Simulation summary

Rb2Hf6Ti9C12O6 (P-31m), face: (1 1 -4)
functional: DFT (r2SCAN)
proportion of the surface exposed as {11−4} planes in the Wulff construction: 31 %